First-principles data

| formula | symmetry | theory | electronic DOS in a window of about ±0.2 eV centered on the Fermi energy [states/eV per atom] |
|---|---|---|---|
| orthorhombic LiPbAlBi2 | #47 | LDA | 0.517 |